| compound | space group | method | remark | hole conductivity effective mass (directional harmonic mean) [m0] |
|---|---|---|---|---|
| trigonal hafnium molybdenum titanium oxide HfMoTiO6 | P3m1 | PBEsol | doubtful: the gap is so narrow that the bands may be inverted | 1.536 |